r²SCAN gives Ca₂Pt₂Si (Fdd2, orthorhombic) a V/N of 21 Å^3/atom. r²SCAN+rVV10 predicts that SnB₂O₃F₂ (P31m, trigonal) has a density ρ of 4.60 g cm⁻³, a formation energy with respect to competing phases of -29 meV atom⁻¹ and an energy of cohesion of 5.82 eV atom⁻¹. r²SCAN+U predicts that yttrium ruthenate pyrochlore has a compression modulus of 207 GPa. r²SCAN+rVV10 gives Ba₃Sc₂F₁₂ (P4/mbm, tetragonal) a formation energy of -4.3 eV atom⁻¹. r²SCAN+rVV10 predicts that BaTl₂Sb (P4/mmm, tetragonal) has a V/N of 32 Å^3/atom. HSE gives ordered BaHf₀.₂₅Ti₀.₇₅O₃ (R3m, rhombohedral) (nonmagnetic calculation) a V/N of 13 Å^3/atom. r²SCAN+rVV10, against HSE06's band edges gives interstitial H in AgIn3Sb2Te2 (P-4m2) a formation energy of H_i⁺ at the VBM of 1.26 eV. r²SCAN+rVV10 gives CdPd₃S₄ (P4₂/m, tetragonal) a formation energy of -0.5 eV atom⁻¹. r²SCAN predicts that a tetragonal pentatungsten trisilicide(101) slab has an E_vac − E_F of 4.7 eV. r²SCAN predicts that a Ni₅B₃(101) slab (I4/mcm, tetragonal) (nonmagnetic calculation) has an E_vac − E_F of 5.1 eV. RPBE predicts that the (111) surface of L12 TiPd3 (Pm-3m) has a DFT (RPBE) adsorption energy for O* of -0.39 eV, an adsorption energy of OH calculated with the RPBE functional of -0.84 eV and an E_ads(O) − E_ads(OH) (RPBE) of 0.45 eV. r²SCAN predicts that a Hf₈N₅(201) slab (P4̄m2, tetragonal) (remark: on the first side of (201), with the saddle 1.24 eV below the gas) has an energy barrier for dissociating gaseous H₂O on the surface (r²SCAN) of 0.00 eV. r²SCAN+rVV10 predicts that the V_Te[0] defect in ordered CdTe₀.₇₅Se₀.₂₅ (Pmm2, orthorhombic) (under tellurium-rich conditions) has an energy of formation of 2.7 eV. an independent-particle absorption spectrum (r²SCAN, shifted to HSE06's gap) gives Ca2V2O7 (P-1) (gap: HSE06, wavelength: 589, thickness: 500) a calculated optical absorption edge minus bandgap of 0.11 eV, a real refractive index (589 nm) of 2.05 and an optical anisotropy Δn (589 nm) of 0.099. r²SCAN predicts that Mg4Rh3Zn (I4/mmm) (slab: large) has a r²SCAN ΔE_ads(Cl) of -1.92 eV and an E_ads(Cl) − E_ads(OH) (r²SCAN) of -0.45 eV. r²SCAN gives a MgNiIn(112̄4) slab (P6₃/mmc, hexagonal) (nonmagnetic calculation) (remark: perhaps lowered by a distortion) a surface energy γ of 0.9 J m-2. r²SCAN gives La3GaN (Pm-3m) a shear modulus of 45 GPa and a Young's modulus of elasticity of 110 GPa. G0W0@r²SCAN, before the exciton gives BaLa₂MgO₅ (I4/mcm, tetragonal) a calculated E_g (G0W0, no excitonic correction) of 5.82 eV. HSE predicts that CaAsS₃ (C2/m, monoclinic) has a calculated band gap of 3.0 eV. HSE predicts that silver vanadium phosphorus oxide (C2/m, monoclinic) has a calculated direct gap E_g^dir of 3.54 eV, a density ρ of 5.17 g cm⁻³ and a formation energy with respect to competing phases of 2 meV atom⁻¹. r²SCAN+rVV10 gives Y₃InS₆ (Cmc2₁, orthorhombic) a compression modulus of 70 GPa. r²SCAN predicts that Pr2HgO2 (I4/mmm) has a density ρ of 7.93 g cm⁻³, a formation energy with respect to competing phases of 5 meV atom⁻¹ and a density of states at the Fermi level of 0.29 per eV per atom. r²SCAN gives Y₃Au (Pnma, orthorhombic) a shear modulus of 21 GPa and a Young's modulus of elasticity of 56 GPa. r²SCAN+rVV10 gives SrIn2As2 (P63/mmc) a density ρ of 5.52 g cm⁻³, a formation energy with respect to competing phases of -61 meV atom⁻¹ and an energy of cohesion of 3.46 eV atom⁻¹.